DFT results

With HSE06-D3(BJ)//r2SCAN+rVV10 with a ωB97M-V cluster correction, we obtain for the etch step (*O)3Si(OH) + H2O(g) → (*O)2Si(OH)2 + *OH (H2O breaking the Si-O back bond) on amorphous SiO2 with 1.4 × 10¹⁴ free OH groups/cm² (at the silicon atom originally bound to oxygen at 1.62, 1.63, 1.65 and 1.66 Å, with the 1.66 Å bond being cleaved, 1.45 nm² slab model) (remark: not checked against measurements; one patch of a glass that a learned potential made; one site of one small amorphous model; the surface is metastable, as it has a lower form) a pre-reaction adsorption energy (negative = favorable) of -0.70 eV and a reaction energy from separated reactants to product of -1.70 eV. With HSE06-D3(BJ)//r2SCAN+rVV10, we obtain for the etch step (*Ge)2(*GeH)GeBr + HBr(g) → (*Ge)2GeBr2 + *GeH2 (HBr breaking the Ge-Ge dimer bond) on dimerized Ge(100)-(2×1) with one terminal Ge-H bond per dimer atom (A_cell = 1.28 nm²) (remark: not checked against measurements) a pre-reaction adsorption energy (negative = favorable) of -0.30 eV, a reaction energy from separated reactants to product of -0.11 eV and a reaction energy from separated reactants to product at the most favorable site found of -0.54 eV.